r2SCAN+rVV10 run on H-precovered 4H-SiC(0001) surface with bilayer steps, bare only where the reaction needs open sites, reaction SiF4(g) → SiF3* + F* (dissociative adsorption; SiF3 goes to the C atom and F to the Si atom) at an atom of a step's edge and the lower terrace's nearest (bare C and bare Si), cell cross-section 2.62 nm² parallel to the surface finished: zero-point energy correction to the adsorption energy before reaction = 0.01 eV, ZPE(product) − ZPE(separated reactants) = 0.07 eV
r2SCAN run on layered hexagonal (held flat) GaN with Be on 12.5% of the cation sites and Ge on 12.5% of the cation sites, stress-free, one quasi-random Ga36Be6Ge6N48 cell (remark: not checked against measurements) finished: cell length a = 3.227 angstrom, c-axis lattice constant = 4.818 angstrom
r2SCAN ΔSCF run on amorphous ternary oxide containing indium and zinc in a mole ratio of 1 to 2, O atom (of a hydroxyl; neighbours Zn at 2.02 Å (which has 4 O), In at 2.15 Å (6 O), In at 2.26 Å (6 O); H at 1.003 Å; 1.0 Å from the defect) at interstitial H (charge +1; as a hydroxyl; nearest metals Zn at 2.2 Å, Zn at 2.5 Å, In at 2.6 Å, In at 2.6 Å and In at 2.8 Å) (remark: a learned potential made the glass; without the cell's charged background, about 0.2 eV higher per unit of positive charge) finished: oxygen 1s core-level binding energy minus its mean value in the film without defects = 1.21 eV
PBEsol run on an α-In2Se3-type monolayer of Al2SeTe2 (Se-Al-Te-Al-Te from the bottom), the polar form is the one with its fourfold metal below, in a form that is polar, but stacked as AbBaC, on its own relaxed lattice (remark: not checked against measurements; rough, as the gap is nearly or fully closed; the gap closes away from the polar form, so it's sensitive to the k-mesh) finished: ΔE relative to the polar phase = -6.16 meV per 5-atom cell
G0W0@ωB97X-D3(BJ)//ωB97X-D3(BJ) run on gaseous Rh(EtCp), name: (ethylcyclopentadienyl)rhodium (remark: not checked against measurements) finished: ionization energy of occupied level 13, counted from the highest, degenerate levels grouped = 13.0 eV, ionization energy of occupied level 14, counted from the highest, degenerate levels grouped = 13.5 eV, ionization energy of occupied level 15, counted from the highest, degenerate levels grouped = 14.4 eV, ionization energy of occupied level 16, counted from the highest, degenerate levels grouped = 15.3 eV, ionization energy of occupied level 17, counted from the highest, degenerate levels grouped = 16.5 eV, ionization energy of occupied level 18, counted from the highest, degenerate levels grouped = 17.4 eV
a mean-field microkinetic model on RPBE//rev-vdW-DF2 (worse than guessing on published processes) run on Ir deposition on Ir(111) by thermal ALD with sequential exposures to the amidinate Ir(Me-amd)(CO)2 and to CH3OH, doses: 10 Pa for 2 s then 100 Pa for 10 s, with 5 s purges, Me-amd: N,N'-dimethylacetamidinate (remark: this model missed its lab check; the model has no sink for the precursor's carbon, so any that stays limits growth; no growth of Ir, with solid C favoured; that may be false, as this functional puts deposition too far uphill; not yet steady) finished: net Ir growth per cycle at 300 °C = 0.14 atoms/nm², net Ir growth per cycle at 400 °C = 0.14 atoms/nm²
r2SCAN run on O-deficient site (V_O) with added H close to the a-HfO2/a-Al2O3 interface, at a depth of 5.5 Å in amorphous HfO2 from interface 1 (remark: one site in one model; includes a wider rearrangement of the stack; not checked against measurements) finished: H binding energy at fixed charge state q = +1 (free-atom reference, positive = bound) = 3.72 eV, energy released on binding a free H atom, with the Fermi level at the conduction-band minimum of amorphous HfO2 = 2.62 eV
r2SCAN run on amorphous ternary oxide containing gallium and zinc in a mole ratio of 1 to 2, O atom (bonded to 1 Ga and 2 Zn at 1.81 to 1.98 Å), no defects, quench #3 (remark: such values missed their lab check; a learned potential made the glass; the sign means little, as η is near 1) finished: C_Q(¹⁷O) = 4.80 MHz, electric field gradient asymmetry parameter = 0.95
HISS run on oxygen dangling bond (two hafnium neighbors) with added hydrogen close to the interface of amorphous HfO2 on single-layer WS2, at a depth of 1.5 Å in amorphous HfO2 from interface 2 (remark: one site in one model; a lower structure may be missing; not checked against measurements) finished: H binding energy at fixed charge state q = 0 (free-atom reference, positive = bound) = 5.12 eV, atomic H binding energy (positive if bound), E_F at the VBM of single-layer WS2 = 4.95 eV, H binding energy vs. the free atom, positive when bound, E_F at the 1L-WS2 mid-gap = 4.23 eV, energy released on binding a free H atom, Fermi level at the conduction band minimum of monolayer WS2 = 3.16 eV
ωB97M-V/C-PCM//B3LYP-D4 run on splitting of the silicon model compound Si(SiH3)2(OH)-SiH3 at the Si-Si bond by the OH⁻ anion in water, no extra explicit H2O, [etchant] = 1 M, associative mechanism (remark: this method missed its lab check; with so few waters the barrier may be far off) finished: ΔG‡ at 25 °C (maximum rise in G from the reactants or any prior minimum) = 56.3 kJ/mol, decadic logarithm of the Eyring–Polanyi rate per bond in s⁻¹ at 25 °C with etchant at 1 mol dm⁻³ = 2.9
PBEsol (partly with r2SCAN force constants) + T-matrix run on zinc blende AlP, O on the P site, defect charge +1, O relaxes away from the ideal site (remark: not checked against measurements; the defect's scattering is probably a little low; a charged defect's resonance can depend on the cell's size) finished: minimum resonant phonon-scattering frequency, sharp or broad, from the phase shifts δ(ω) = 5.9 THz
r2SCAN on HSE06 geometries run on h-BN (space group P63/mmc), Be on B's site, at the measured lattice, charge 0, spin 1/2, about C2v symmetry, nucleus: N with 3 B at 1.44 to 1.45 Å, 4.24 Å from the atom with the most spin (remark: in a test radical the isotropic part was over 25% off the all-electron value) finished: ¹⁴N isotropic hyperfine coupling constant = 3.33 MHz, axial part b of the ¹⁴N hyperfine interaction (A∥ = a_iso + 2b) = 2.77 MHz